Compound & Symmetry & System & Method & Remark & Result \\
\hline
wurtzite GaN & P63mc & Si on Ga's site next to a vacancy of Ga, charge +1, spin 3/2, about C1 symmetry, nucleus: Ga with 4 N at 1.93 to 1.94 Å, 3.89 Å from the atom with the most spin, mean of 2 alike & DD-PBE0 on HSE06 geometries & a state with opposed spins is lower; the ground state is unsure; the isotropic part lacks core polarization & gallium-69 contact hyperfine constant -33.9 MHz; b(⁶⁹Ga) (axial hf term, A∥ = a + 2b) -0.42 MHz \\
gas-phase ion-pair formation e⁻ + Ir(MeCp)(CO)2 → Ir(MeCp)(CO)⁻ + CO⁺ + e⁻ & - & - & r2SCAN-D4//ωB97X-D3(BJ) & not checked against measurements & thermodynamic threshold (T = 0 K) 15.37 eV \\
N on O's site in amorphous In-Ga-Zn oxide (In:Ga:Zn = 1:1:4) & - & at an O site originally bonded to Ga at 1.82 Å, Zn at 1.89 Å, Zn at 1.92 Å, Fermi level at the conduction band minimum, against ½N2 and ½O2 & DD-PBE0 & a learned potential made the glass; not checked against measurements, and a related check on crystals missed; a single hole may be bound too weakly; one site in one model & E_form, charge state 0 4.41 eV \\
gas-phase reaction Ge(OiPr)2 → GeH(OiPr) + Me2CO & - & - & CCSD(T)//PBE0-D3(BJ) & not checked against measurements & enthalpy of reaction at 298 K 159.3 kJ mol⁻¹ \\